{"formula": "amorphous SiO2 with 4.1 OH per nm²", "case": "band of the O-H stretch of hydrogen-bonded OH bonded to Si (the lower in wavenumber of 2 such; one mode per cell) at the reacting site after the step O-H* + O-Hf(OH)3* → (O)2Hf(OH)2* + H2O (earlier: HfCl4 binds at O-H and loses Cl as HCl, then H2O replaces the grafted group's Cl with OH, releasing HCl (three times)), 1.5 nm² cell", "xc": "r2SCAN+rVV10", "remark": "one small patch, and a learned potential made the glass; the product may have lower forms", "average length of the bonds undergoing the stretching vibration [Å]": 0.988, "bond-parallel Cartesian force constant k∥ between the two bonded atoms [eV/Å²]": 36.8, "length of the H···O hydrogen bond [Å]": 1.64}
{"formula": "β-Si3N4(0001) with 6.0 NH2 and 6.0 NH per nm²", "case": "band of the Si-N stretch of NH2 bonded to Si (2 modes per cell) at the reacting site after the step N-H* + SiPh(OMe)3 → N-SiPh(OMe)2* + MeOH, 1.5 nm² cell", "xc": "r2SCAN+rVV10", "remark": "the product may have lower forms", "average length of the bonds undergoing the stretching vibration [Å]": 1.727, "bond-parallel Cartesian force constant k∥ between the two bonded atoms [eV/Å²]": 20.2}
{"formula": "clean Ru(0001)", "case": "band of the C-O stretch of CO bonded to Ni (one mode per cell) at the reacting site after the step Ni(CO)4 → Ni(CO)3* + CO*, 1.0 nm² cell", "xc": "PBEsol", "remark": "the product may have lower forms", "average length of the bonds undergoing the stretching vibration [Å]": 1.149}
{"formula": "amorphous HfO2 surface carrying 6.7 × 10¹⁴ OH/cm²", "case": "band of the O-H stretch of OH bonded to two Hf (2 modes per cell) at the reacting site after the step O-H* + O-HfCl3* → (O)2HfCl2* + HCl (earlier: HfCl4 binds at O-H and loses Cl as HCl), 1.2 nm² cell", "xc": "r2SCAN+rVV10", "remark": "one small patch, and a learned potential made the glass; the product may have lower forms", "average length of the bonds undergoing the stretching vibration [Å]": 0.964, "bond-parallel Cartesian force constant k∥ between the two bonded atoms [eV/Å²]": 48.8}
{"formula": "otherwise H-covered Si(110)", "case": "band of the antisymmetric C-H stretch of CH3 bonded to Ge (2 modes per cell) at the reacting site before the step CH3* + H* → CH4(g) (at two bonded surface atoms (Ge-CH3 and Ge-H)), 1.3 nm² cell", "xc": "PBEsol", "average length of the bonds undergoing the stretching vibration [Å]": 1.100}
{"formula": "clean Mo(110)", "case": "band of the C-H stretch of CH3 bonded to N (the lower in wavenumber of 2 such; 2 modes per cell) at the reacting site before the step NMe2* + H* → HNMe2 (earlier: HNMe2 dissociates at a bond to H), 1.1 nm² cell", "xc": "rev-vdW-DF2", "average length of the bonds undergoing the stretching vibration [Å]": 1.114}